HfZr₂NbN₄ (P4/mmm), (110)-oriented surface, 6.7 Å film by HSE03 -> DOS near E_F (about ±0.2 eV) 0.333 states/eV per atom
Mg₄Zn₃ (P6₃/m), (0001)-oriented surface, 9.2 Å film by optB88-vdW -> DOS near E_F (about ±0.2 eV) 0.340 states/eV per atom
Ta₂Nb₂CrN₅ (I4mm), (110)-oriented surface, 4.3 Å film by r2SCAN (remark: not the ground state) -> DOS near E_F (about ±0.2 eV) 0.467 states/eV per atom, DOS spin polarization near E_F 8.15 %, max. atomic spin moment m_s 2.885 μB
TaNb₆Mo₂ (C2/m), (100)-oriented surface, 14.6 Å film by HSE06 -> DOS near E_F (about ±0.2 eV) 0.843 states/eV per atom
Y₂AsSb (P6₃/mmc), (11-20)-oriented surface, 10.4 Å film by mBEEF -> DOS near E_F (about ±0.2 eV) 0.161 states/eV per atom
NbW₂ (Cmmm), (010)-oriented surface, 13.5 Å film by HSE06 -> DOS near E_F (about ±0.2 eV) 0.526 states/eV per atom
Pd₅Au₂Zn₂ (C2/m) by WC -> DOS near E_F (about ±0.2 eV) 0.456 states/eV per atom
Mo₂ReS₅Te (Cm), isolated sheet, 2 layers by HSE06+D3(BJ) -> DOS near E_F (about ±0.2 eV) 0.264 states/eV per atom
Fe₇Ni₂, thin (0001)-oriented layer, about 7 Å thick ({111} on the underlying cubic axes), with Mn for the outermost Fe by HISS -> DOS near E_F (about ±0.2 eV) 0.224 states/eV per atom, DOS spin polarization near E_F 9.52 %, max. atomic spin moment m_s 4.452 μB
Mg2ScCu (I4/mmm), (100) surface, 6.7 Å film by HSE06 (remark: doubtful) -> DOS near E_F (about ±0.2 eV) 0.524 states/eV per atom
MgZnIn, (11-20) film, about 9 Å thick, with Sn for the outermost In by HSE06 -> DOS near E_F (about ±0.2 eV) 0.444 states/eV per atom
TiNb₂Mo₃ (Cmm2), (100)-oriented surface, 9.5 Å film by r2SCAN -> DOS near E_F (about ±0.2 eV) 1.017 states/eV per atom
Pd₂Au₂Bi, thin (100)-oriented layer, about 14 Å thick (on the ordered crystal's own axes), with Pt for the outermost Au by PBEsol (remark: doubtful: the cells may differ in a second way, such as a distortion that only some of them made, so their differences needn't come from the stated change) -> DOS near E_F (about ±0.2 eV) 0.580 states/eV per atom
Ni2H (P-3m1), (10-10) surface, 10.9 Å film by PBEsol -> DOS near E_F (about ±0.2 eV) 1.283 states/eV per atom, DOS spin polarization near E_F -56.93 %, max. atomic spin moment m_s 0.464 μB
Hf₂NiZnN (P4/nmm), (100)-oriented surface, 10.2 Å film by r2SCAN -> DOS near E_F (about ±0.2 eV) 0.487 states/eV per atom
AuInSb (F-43m), (110)-oriented surface, 11.8 Å film by r2SCAN-L -> DOS near E_F (about ±0.2 eV) 0.539 states/eV per atom